crystal; system; method; remark; E_TS − E_IS, with the reactants adsorbed separately as the initial state [eV]
reaction Mo(C6H6)2* + O* → Mo(C6H6)* + cyclo[CH(O)CHCHCHCHCH]* on Mo(110) precovered with 9.1 O per nm²; surface cell area 1.75 nm²; r2SCAN+rVV10//rev-vdW-DF2; "the same calculation in rev-vdW-DF2 missed its lab check on clean surfaces' barriers; the barrier may be far too high, as the path may not begin at the reactant's lowest pose; a lower path, on which other bonds change too, may exist; DFT didn't follow the whole path"; 1.69
step in which adsorbed CH2CH and adsorbed O react to give adsorbed C2H2 and adsorbed OH on Ru(10-11); -; RPBE//rev-vdW-DF2; -; 1.04
step in which adsorbed CHCHCHCHCH and adsorbed O react to give adsorbed CHCHCHCHC and adsorbed OH on Rh(111); -; RPBE//rev-vdW-DF2; -; 1.34